Simulation summary

Compound; Space group; System; Theory; Remark; Result
Au2(SeO3)2(SeO4); Cmc21; As on Se's site; r2SCAN+rVV10, against HSE06's band edges; -; "deepest defect level measured from the nearest band edge 0.93 eV; donor energy level below the bottom of the conduction band 2.07 eV; defect acceptor level above the valence band edge 1.73 eV; defect capture barrier E_b (classical) 0.85 eV; acceptor PL peak energy 1.26 eV"
In2Te5(I); Cc; interstitial H; r2SCAN+rVV10, against HSE06's band edges; -; "deepest defect level measured from the nearest band edge 0.43 eV; donor energy level below the bottom of the conduction band 0.43 eV; defect acceptor level above the valence band edge 0.90 eV; formation energy of H_i⁺ at the VBM 0.82 eV"
Sc3RhO6; R-3; interstitial Ru; r2SCAN, against HSE06's band edges; -; deepest defect level measured from the nearest band edge 1.79 eV
MgPdF6; R-3, rhombohedral; substitutional lithium on the magnesium site; r2SCAN, against HSE06's band edges; -; "deepest defect level measured from the nearest band edge 1.43 eV; dopant acceptor level above the VBM 1.43 eV"
BaMg2O3; Immm, orthorhombic; interstitial beryllium atom; r2SCAN, against HSE06's band edges; with a trapped carrier that spread in a larger cell; deepest defect level measured from the nearest band edge 0.33 eV
wolframite-type gallium tantalate; -; interstitial magnesium atom; r2SCAN, against HSE06's band edges; -; deepest defect level measured from the nearest band edge 0.73 eV
InAlN2; Pmc21, orthorhombic; substitutional beryllium on the aluminum site; r2SCAN, against HSE06's band edges; -; "deepest defect level measured from the nearest band edge 0.90 eV; dopant acceptor level above the VBM 0.90 eV"
La3YO6; R-3, rhombohedral; substitutional rubidium on the lanthanum site; r2SCAN, against HSE06's band edges; -; deepest defect level measured from the nearest band edge 1.29 eV
Ba2Y2O5; C2/m; interstitial Co; r2SCAN, against HSE06's band edges; -; deepest defect level measured from the nearest band edge 2.13 eV
Ba4Ti3O10; Fmm2; interstitial Ca; r2SCAN, against HSE06's band edges; with a trapped carrier that spread in a larger cell; deepest defect level measured from the nearest band edge 0.46 eV
SnTaO3; C2, monoclinic; interstitial cobalt atom; r2SCAN, against HSE06's band edges; -; deepest defect level measured from the nearest band edge 0.03 eV
InAsSe3; Cmc21, orthorhombic; interstitial hydrogen atom; r2SCAN+rVV10, against HSE06's band edges; -; "deepest defect level measured from the nearest band edge 0.48 eV; donor energy level below the bottom of the conduction band 0.48 eV; defect acceptor level above the valence band edge 0.74 eV; formation energy of H_i⁺ at the VBM 0.60 eV"
SnSi2O6; C2/c, monoclinic; interstitial cobalt atom; r2SCAN, against HSE06's band edges; -; deepest defect level measured from the nearest band edge 1.77 eV
C; Fd-3m; B on C's site; r2SCAN, against HSE06's band edges; -; "deepest defect level measured from the nearest band edge 0.28 eV; defect acceptor level above the valence band edge 0.28 eV"
Ga4SnSb2Se; I-42m, tetragonal; substitutional beryllium on the gallium site; a hydrogen-like model (on r2SCAN+rVV10's band mass); a hydrogen-like estimate; "deepest defect level measured from the nearest band edge 0.02 eV; Be acceptor binding energy measured from the VBM 0.02 eV"
Cd7ZnTe8; F-43m, cubic; substitutional arsenic on the tellurium site; r2SCAN+rVV10, against HSE06's band edges; -; "deepest defect level measured from the nearest band edge 0.15 eV; As acceptor binding energy measured from the VBM 0.15 eV"